When Ta5Pd2 in I4/mmm is calculated with PET-MAD-S 1.6 (machine-learned potential), the G_H is 48.63 GPa, the Young's modulus E in the Hill approximation is 132.6 GPa, the elastic tensor component C11 is 191.3 GPa, the elastic tensor component C12 is 163.3 GPa, the elastic tensor component C13 is 132.7 GPa and the elastic tensor component C33 is 212.8 GPa.
We ran SevenNet-0 (machine-learned potential) on LuGaB2O6 in R-3 and found that its G_H is 73.70 GPa, its Young's modulus E in the Hill approximation is 191.1 GPa, its elastic tensor component C11 is 313.9 GPa, its elastic tensor component C12 is 123.4 GPa, its elastic tensor component C13 is 94.65 GPa and its elastic tensor component C33 is 199.3 GPa.
We ran PET-OMat-S (machine-learned potential) on TiCo3B2 in P6/mmm and found that its G_H is 140.6 GPa, its Young's modulus E in the Hill approximation is 355.4 GPa, its elastic tensor component C11 is 421.5 GPa, its elastic tensor component C12 is 114.0 GPa, its elastic tensor component C13 is 203.0 GPa and its elastic tensor component C33 is 375.7 GPa.
When BaSrCd4O6 in C2/m is calculated with PET-OMat-S (machine-learned potential), the G_H is 29.47 GPa, the Young's modulus E in the Hill approximation is 80.52 GPa, the ν_H is 0.366, the polycrystalline longitudinal sound velocity is 4.500 km/s, the v_t (polycrystal) is 2.069 km/s and the Debye temperature derived from elastic moduli is 278.4 K.
We ran PET-OMat-S (machine-learned potential) on YPt2Ge2 in P4/nmm and found that its G_H is 20.99 GPa, its Young's modulus E in the Hill approximation is 59.66 GPa, its elastic tensor component C11 is 143.9 GPa, its elastic tensor component C12 is 103.4 GPa, its elastic tensor component C13 is 124.7 GPa and its elastic tensor component C33 is 159.6 GPa.
We ran SevenNet-l3i5 (machine-learned potential) on ThSeF2 in Pmmn and found that its G_H is 30.27 GPa, its Young's modulus E in the Hill approximation is 83.20 GPa, its ν_H is 0.374, its polycrystalline longitudinal sound velocity is 4.279 km/s, its v_t (polycrystal) is 1.918 km/s and its Debye temperature derived from elastic moduli is 247.6 K.
When Ag2AuAl in P4/mmm is calculated with PET-OMAD-S (machine-learned potential), the G_H is 30.48 GPa, the Young's modulus E in the Hill approximation is 84.29 GPa, the elastic tensor component C11 is 175.3 GPa, the elastic tensor component C12 is 85.47 GPa, the elastic tensor component C13 is 104.7 GPa and the elastic tensor component C33 is 139.7 GPa.
We ran PET-OMAD-S (machine-learned potential) on BaCa3Mg4P4H4 in I4mm and found that its G_H is 27.24 GPa, its Young's modulus E in the Hill approximation is 67.39 GPa, its elastic tensor component C11 is 93.34 GPa, its elastic tensor component C12 is 32.04 GPa, its elastic tensor component C13 is 29.65 GPa and its elastic tensor component C33 is 43.70 GPa.